First-principles data

1. free-standing wurtzite (P6_3mc) ZnO(0001) slab with 6 cation layers, 2×2 cell (36 Å²), adsorbed ion pairs at 4 per cell, F⁻ on the positive face, H⁺ on the negative face: LDA on r2SCAN+rVV10 geometries (remark: not checked against measurements; the relaxation didn't fully converge; unsure, as the film's gap is nearly or fully closed in r2SCAN+rVV10; without spin, though a triplet is lower in r2SCAN+rVV10; some molecules are loosely bound and turn easily; sensitive to the arrangement of H) difference in vacuum energy level, positively poled face minus negatively poled face 4.54 eV
2. unsupported 8-cation-layer (101) slab cleaved from ferroelectric o-ZrO₂ (Pca21), c is the polar axis, no adsorbates, in-plane lattice allowed to relax, areas and surface polarity labels refer to the as-cut slab: LDA on r2SCAN+rVV10 geometries (remark: not checked against measurements; the film left that phase as it relaxed, and what it became depends on the search) difference in vacuum energy level, positively poled face minus negatively poled face -0.01 eV
3. a free-standing (011) film of 8 cation layers cut from polar orthorhombic (Pca21) HfO2, polar axis c, 1×2 cell, with 1 × (OH⁻ added on the positive face and H⁺ added on the negative face) per 74 Å² cell: r2SCAN+rVV10 (remark: not checked against measurements; sensitive to the arrangement of H) difference in vacuum energy level, positively poled face minus negatively poled face -0.39 eV